dissociation of adsorbed CH<sub>2</sub>CH(CH<sub>2</sub>)NH<sub>2</sub> into CH<sub>2</sub>CH(CH<sub>2</sub>)NH* and H* on Al-terminated NiAl(100) by harmonic transition-state theory on RPBE//rev-vdW-DF2 → decadic logarithm of the forward rate coefficient in s⁻¹ at 200 °C 1.1, decadic logarithm of the forward rate coefficient in s⁻¹ at 300 °C 3.2, decadic logarithm of the forward rate coefficient in s⁻¹ at 400 °C 4.7, log10 of the reverse rate constant in s⁻¹ at 300 °C, per site at unit coverages -4.6